Computed values

Q: What does DD-PBE0 on HSE06 geometries give for W incorporated on the Hf sublattice neighboring an O vacancy defect in m-HfO2 (defect charge 0, spin quantum number 1, O lattice site coordinated to 4 Hf, ⟨d⟩ = 2.20 Å, point symmetry approx. C1)?
A: The total net spin on hafnium atoms is 0.01 electrons, the total net spin on oxygen atoms is 0.40 electrons and the total net spin on tungsten atoms is 1.59 electrons.